r2SCAN + transition-state theory run on oxygen vacancy in amorphous InGaZnO4 (cooling rate 270 K/ps), 168-atom model no. 5 (remark: a learned potential made the glass; not checked against measurements; corrected for the glass's own relaxation; a lower path may be missing) finished: lg(D / cm² s⁻¹) at 100 °C, Fermi level at EC, with trapping at charge 0 = -15.3, lg(D / cm² s⁻¹) at 200 °C, Fermi level at EC, with trapping at charge 0 = -12.6, lg(D / cm² s⁻¹) at 300 °C, Fermi level at EC, with trapping at charge 0 = -11.0, lg(D / cm² s⁻¹) at 400 °C, Fermi level at EC, with trapping at charge 0 = -9.9